Simulation summary

crystal & theory & hole barrier from the first layer into the second [eV] & calculated first layer's gap [eV] & calculated second layer's gap [eV] \\
\hline
In$_{0.75}$Al$_{0.1875}$Ga$_{0.0625}$P/ZnCdS (Zn fraction 0.3125), (110) orientation, at the in-plane lattice constant of GaAs & HSE06 with spin–orbit coupling & 0.986 & 1.89 & 2.36 \\